At the r²SCAN+rVV10 level, the (101) surface of Cs2PrF5 in Pnma (remark: 4f levels left out) shows an electron affinity at the semilocal level of -0.24 eV and an E_vac − E_VBM (semilocal DFT) of 7.08 eV.
According to r²SCAN+rVV10, Bi₂Sn₂Te₅(0001) surface in P3̄m1, No. 164 has an electron affinity at the semilocal level of 4.26 eV and an E_vac − E_VBM (semilocal DFT) of 4.84 eV.
According to r²SCAN+rVV10, the (001) surface of LaWBO6 in P21 has an electron affinity at the semilocal level of 4.95 eV and an E_vac − E_VBM (semilocal DFT) of 9.32 eV.
At the r²SCAN+rVV10 level, BaAl₂Sb₂O₇(0001) surface in R32, No. 155 shows an electron affinity at the semilocal level of 1.21 eV and an E_vac − E_VBM (semilocal DFT) of 4.90 eV.
According to r²SCAN, Ba₄Zr₃O₁₀(001) surface in I4/mmm, No. 139 has an electron affinity at the semilocal level of 0.35 eV and an E_vac − E_VBM (semilocal DFT) of 4.08 eV.
At the r²SCAN+rVV10 level, KInSe₂(110) surface in I4̄2d, No. 122 shows an electron affinity at the semilocal level of 3.56 eV and an E_vac − E_VBM (semilocal DFT) of 5.35 eV.
At the r²SCAN level, YInN₂(100) surface in Pmma, No. 51 shows an electron affinity at the semilocal level of 3.39 eV and an E_vac − E_VBM (semilocal DFT) of 4.22 eV.
According to r²SCAN+rVV10, Bi₄TeS₅(001) surface in C2/m, No. 12 has an electron affinity at the semilocal level of 5.07 eV and an E_vac − E_VBM (semilocal DFT) of 5.90 eV.